Computed values

HSE06 predicts that Na in an interstitial position in melt-quenched amorphous ZrO2 (⟨…⟩ over sites) (remark: this method failed its lab check; a learned potential made the glass; the carrier often lies away from the defect) has a transition level above valence band (+1/0) of 4.58 eV and a transition level below conduction band (+1/0) of 0.63 eV. HSE06 predicts that a F-for-O substitution in melt-quenched amorphous La2O3 (⟨…⟩ over sites) (remark: this method failed its lab check; a learned potential made the glass; the carrier often lies away from the defect) has a transition level above valence band (+1/0) of 3.94 eV, a transition level below conduction band (+1/0) of 0.82 eV, a transition level above valence band (0/-1) of 4.26 eV, a transition level below conduction band (0/-1) of 0.49 eV, a transition level above valence band (+1/-1) of 4.10 eV and a transition level below conduction band (+1/-1) of 0.65 eV. r2SCAN predicts that interstitial Ni in amorphous SiO2 (mean over sites) (remark: the same calculation in HSE06 failed its lab check; a learned potential made the glass) has a transition level above valence band (+2/+1) of 1.07 eV and a transition level above valence band (+1/0) of 3.65 eV.